We ran rev-vdW-DF2 on the dissociation of adsorbed CH3CH2CH2 into adsorbed CH3CHCH2 and adsorbed H on the Ru/Si-terminated (110) surface of CsCl-type RuSi (remark: not checked against measurements) and found that its reaction energy for separately adsorbed reactants and products is -0.06 eV.
We ran r2SCAN+rVV10//rev-vdW-DF2 on the reaction SiCl(CH3)2* → SiClCH3* + CH3* on Ru(0001) (remark: not checked against measurements) and found that its reaction energy for separately adsorbed reactants and products is -0.58 eV.
We ran optB88-vdW//r2SCAN+rVV10 on the reaction Zr(NMe2)4 → Zr(NMe2)3* + NMe2* (Zr(NMe2)4 = tetrakis(dimethylamido)zirconium) at a full inhibitor layer of (dimethylamino)trimethylsilane (bound by SiMe3(NMe2) + H* → SiC3H9* + C2H7N; 3.0 per nm²) on hydroxylated monoclinic ZrO2(-111), with 4.5 bridging OH per nm² (1.33 nm² cell) (remark: not checked against measurements; other bonds change too) and found that its reaction energy before product desorption, relative to the separated reactants is 0.94 eV.
When the dissociation of adsorbed CH3CH(CH2)NC(CH3)NCH(CH3)CH3 into adsorbed CH3CH(CH3)NC(CH3)NC(CH2)CH3 and H on the Co/Si-terminated CoSi(100) surface is calculated with optB88-vdW//rev-vdW-DF2 (remark: not checked against measurements), the reaction energy for separately adsorbed reactants and products is -0.02 eV.
We ran r2SCAN on r2SCAN+rVV10 geometries on the reaction Si-O + HF → Si-F + H-O of one molecule with one Si-O bond in non-crystalline Al2SiO5 (at one 1.61 Å bond picked for a low product, with the attacked Si bonded to 4 O, and the leaving O to 1 Si and 1 Al at an angle of 155° to the bond) (remark: the same calculation in r2SCAN+rVV10 missed its lab check on reaction energies; a learned potential made the glass; other bonds change too; the search is unsure in glasses with a metal; the molecule splits at another bond first) and found that its reaction energy ΔE referenced to the isolated molecule and the bare glass, negative if favorable is -1.03 eV.
We ran optB88-vdW//rev-vdW-DF2 on the reaction SiHI3* → SiHI2* + I* on Si-terminated Mo3Si(110) (remark: not checked against measurements) and found that its reaction energy for separately adsorbed reactants and products is -0.43 eV.
We ran rev-vdW-DF2 on the decomposition of the RuCl adsorbate to Ru and Cl adatoms on aluminum-terminated RuAl(100) (remark: this method puts whole depositions too far uphill) and found that its reaction energy for separately adsorbed reactants and products is 0.06 eV.
We ran optB88-vdW//rev-vdW-DF2 on the elementary step *Al(N(CH3)2)(acac) → *Al(N(CH3)2) + *acac on the Al/Rh termination of RhAl(110) (acac: acetylacetonate) (remark: this method puts whole depositions too far uphill) and found that its reaction energy for separately adsorbed reactants and products is 1.37 eV.
When the reaction C2* → 2 C* on Si-terminated C49-TiSi2(021) (axes a < c < b) is calculated with r2SCAN+rVV10//rev-vdW-DF2 (remark: not checked against measurements), the reaction energy for separately adsorbed reactants and products is -0.97 eV.
We ran optB88-vdW//r2SCAN+rVV10 on the reaction O-H* + hexyne → O-(hexyne·H)* (hexyne = 3-hexyne) on Cu2O(100) with a bridging OH density of 5.6 nm⁻², as a model of the native oxide on Cu (1.43 nm² cell) (remark: not checked against measurements) and found that its reaction energy before product desorption, relative to the separated reactants is -1.40 eV.
When SiHCl* → SiCl* + H* on the Si-terminated NbSi2(10-12) surface is calculated with optB88-vdW//rev-vdW-DF2 (remark: not checked against measurements), the reaction energy for separately adsorbed reactants and products is -0.42 eV.
We ran r2SCAN+rVV10//rev-vdW-DF2 on the dissociation step MoO2(HCl)N(ad) → MoO2N(ad) + HCl(ad) on β-Mo2N(001) with mixed Mo/N termination (remark: this method puts whole depositions too far uphill) and found that its reaction energy for separately adsorbed reactants and products is -0.13 eV.
We ran rev-vdW-DF2//r2SCAN+rVV10 on the reaction [C4H10O3P]H* + Hf(MeCp)2Me(OMe) → [C4H10O3P]Hf(MeCp)2(OMe)* + CH4 (Hf(MeCp)2Me(OMe) = methoxo(methyl)bis(methylcyclopentadienyl)hafnium) at a full inhibitor layer of butylphosphonic acid (bound by BuPO3H2 + OH* → PC4H10O3* + H2O; 3.3 per nm²) on a-HfO2 (6.7 OH/nm²) (1.19 nm² cell) (remark: not checked against measurements; one patch of a glass that a learned potential made; other bonds change too) and found that its reaction energy before product desorption, relative to the separated reactants is -0.99 eV and its reaction energy including product desorption, relative to the separated reactants is -1.72 eV.
We ran RPBE//rev-vdW-DF2 on the reaction Mo(CO)6* + O* → Mo(CO)5* + CO2* on Mo(110) (remark: this method puts whole depositions too far uphill) and found that its reaction energy for separately adsorbed reactants and products is 0.73 eV.
We ran HSE06-D3(BJ)//r2SCAN+rVV10 on the etch step (*Si)2SiF2 + F(g) → (*Si)SiF3 + *Si• (F• breaking the Si-Si back bond; once the site has reacted with 1 HF) on Si(111) with one H bonded to every outermost Si atom (1.15 nm² cell) (remark: not checked against measurements; the path was followed in a higher electronic state) and found that its E(product) − E(separated reactants) is -3.88 eV.
When the reaction [C4H12NSi]H* + MoCl5 → [C4H12NSi]MoCl4* + HCl at a full inhibitor layer of bis(dimethylamino)dimethylsilane (bound by SiMe2(NMe2)2 + 2 H* → SiC4H13N* + C2H7N; 2.0 per nm²), less one molecule per cell, on amorphous WO3 with 4.1 × 10¹⁴ OH/cm² (model of W native oxide) (1.46 nm² cell) is calculated with optB88-vdW//r2SCAN+rVV10 (remark: not checked against measurements; one patch of a glass that a learned potential made), the reaction energy before product desorption, relative to the separated reactants is 0.81 eV and the reaction energy including product desorption, relative to the separated reactants is 1.40 eV.
We ran r2SCAN+rVV10//rev-vdW-DF2 on HI(ads) → H(ads) + I(ads) on δ-Ni2Si(100) (Ni-terminated, cell axes b < a < c) (remark: not checked against measurements) and found that its reaction energy for separately adsorbed reactants and products is -1.61 eV.
When Pt(CH3)(CO)2* → Pt(CO)2* + CH3* over the Si-terminated (011) facet of PtSi (b < a < c) is calculated with optB88-vdW//rev-vdW-DF2 (remark: this method puts whole depositions too far uphill), the reaction energy for separately adsorbed reactants and products is -1.59 eV.
We ran RPBE//rev-vdW-DF2 on the surface reaction I2* → 2 I* over the Si-terminated (111) plane of NiSi2 (remark: not checked against measurements) and found that its reaction energy for separately adsorbed reactants and products is -1.69 eV.
We ran RPBE//rev-vdW-DF2 on the reaction Al(CH3)3Cl* + ScCl2* → Al(CH3)2Cl* + Sc(CH3)Cl2* on Al/Sc-terminated Al3Sc(111) (remark: this method puts whole depositions too far uphill; an adsorbate has partly split) and found that its reaction energy for separately adsorbed reactants and products is -0.54 eV.
When the AlCl2* + NiCl2* → AlCl3* + NiCl* step on the (110) surface of NiAl with mixed Al/Ni termination is calculated with rev-vdW-DF2 (remark: this method puts whole depositions too far uphill), the reaction energy for separately adsorbed reactants and products is -0.11 eV.
We ran rev-vdW-DF2 on CH2N* dissociation to HCN* + H* at the (110) surface of tungsten (remark: not checked against measurements) and found that its reaction energy for separately adsorbed reactants and products is -0.84 eV.
When SiFCH3* → SiCH3* + F* on the Si-terminated CoSi2(111) surface is calculated with rev-vdW-DF2 (remark: not checked against measurements), the reaction energy for separately adsorbed reactants and products is 0.16 eV.
When the elementary step SiH2Br2* + * → SiH2Br* + Br* on tetragonal MoSi2(112) with Si termination is calculated with optB88-vdW//rev-vdW-DF2 (remark: not checked against measurements), the reaction energy for separately adsorbed reactants and products is -1.28 eV.
We ran rev-vdW-DF2 on the reaction Hhfac* → hfac* + H* on Rh(211) (Hhfac: hexafluoroacetylacetone (enol), hfac: hexafluoroacetylacetonate) (remark: not checked against measurements) and found that its reaction energy for separately adsorbed reactants and products is -0.15 eV.
When the reaction CH3NC(CH3)N* + O* → CH3C(N)NCH2* + OH* on the Cu(111) surface is calculated with optB88-vdW//rev-vdW-DF2 (remark: not checked against measurements), the reaction energy for separately adsorbed reactants and products is 0.24 eV.
When the reaction Ta(CH3C(CH2)CH3)Br4* → TaBr4* + CH3C(CH2)CH3* on Al-terminated Al3Ta(110) is calculated with RPBE//rev-vdW-DF2 (remark: this method puts whole depositions too far uphill), the reaction energy for separately adsorbed reactants and products is -1.32 eV.
When the reaction Si-Si + NH3 → Si-NH2 + H-Si of one molecule with one Si-Si bond in amorphous Si:H at 10 at.% H concentration (cell composition H12Si108) (at one 2.33 Å bond picked as typical, with the attacked Si bonded to 4 Si, and the leaving Si to 4 Si at angles of 98°, 99° and 102° to the bond) is calculated with rev-vdW-DF2 on r2SCAN+rVV10 geometries (remark: the same calculation in r2SCAN+rVV10 missed its lab check on reaction energies; a learned potential made the glass; other bonds change too; some cells of the glass have a lower form), the reaction energy ΔE referenced to the isolated molecule and the bare glass, negative if favorable is 1.35 eV.
When the reaction Si-O + H2O → Si-OH + H-O of one molecule with one Si-O bond in amorphous carbon-doped silicon oxide (SiCOH) with a methyl/Si molar ratio of two thirds (represented by Si27C18O45H54) (at one 1.61 Å bond picked as typical, with the attacked Si bonded to 4 O, and the leaving O to 2 Si at an angle of 145° to the bond) is calculated with rev-vdW-DF2 on r2SCAN+rVV10 geometries (remark: the same calculation in r2SCAN+rVV10 missed its lab check on reaction energies; the glass is a bond-switching model), the reaction energy ΔE referenced to the isolated molecule and the bare glass, negative if favorable is 0.07 eV.
When the reaction Al(N(CH3)2)2Br* → Al(N(CH3)2)Br* + N(CH3)2* on Al-terminated Al3Ti(110) is calculated with rev-vdW-DF2 (remark: this method puts whole depositions too far uphill), the reaction energy for separately adsorbed reactants and products is 0.01 eV.
When the reaction Al(N(CH3)2)3Cl* → Al(N(CH3)2)2Cl* + N(CH3)2* on Al-terminated γ-TiAl(110) is calculated with rev-vdW-DF2 (remark: this method puts whole depositions too far uphill), the reaction energy for separately adsorbed reactants and products is -0.56 eV.
We ran RPBE//rev-vdW-DF2 on the decomposition of adsorbed CH2CCH to adsorbed CH2CC and adsorbed H on the nitrogen-terminated (10-11) face of ε-TaN (remark: not checked against measurements) and found that its reaction energy for separately adsorbed reactants and products is 0.00 eV.